{"formula": "Be+Hf co-substituted GaN in the zinc blende structure (cation site fractions: Be 4.17%, Hf 4.17%)", "case": "cell and ions relaxed to zero stress, single Ga₄₄Be₂Hf₂N₄₈ SQS cell", "xc": "r²SCAN+rVV10", "effective coordination number of N": 4.0, "mean bond length of N [Å]": 1.943}
{"formula": "Mg-Hf co-doped h-BN-like AlN (8.33% Mg, 8.33% Hf of cation sites), constrained to be planar", "case": "in-plane lattice fixed to that of wurtzite (0001) at -2% biaxial strain, one Al₄₀Mg₄Hf₄N₄₈ special quasirandom structure", "xc": "r²SCAN+rVV10", "effective coordination number of N": 3.3, "mean bond length of N [Å]": 1.810}
{"formula": "rs-GaN with 8.33 cation% Mg and 8.33 cation% Sn", "case": "cell and ions relaxed to zero stress, single Ga₄₀Mg₄Sn₄N₄₈ SQS cell", "xc": "r²SCAN+rVV10", "effective coordination number of N": 5.9, "mean bond length of N [Å]": 2.123}
{"formula": "Ca+Ge co-substituted GaN in the zinc blende structure (cation site fractions: Ca 25%, Ge 25%)", "case": "cell and ions relaxed to zero stress, single Ga₂₄Ca₁₂Ge₁₂N₄₈ SQS cell", "xc": "r²SCAN+rVV10", "effective coordination number of N": 3.3, "mean bond length of N [Å]": 1.952}